DFT results

Q: What does r2SCAN meta-GGA give for RbRh2As2 [I4/mmm]?
A: The modulus of rigidity (G) is 34 GPa and the E-modulus is 83 GPa.

Task: estimate the r2SCAN+rVV10 result for orthorhombic Ti₃Mo₁₃ intermetallic [Amm2].
Answer: density 9.31 g/cc, ΔE vs. competing phases 29 meV/atom, cohesive energy 5.90 eV atom⁻¹ and electronic DOS g(E_F) 0.53 per eV per atom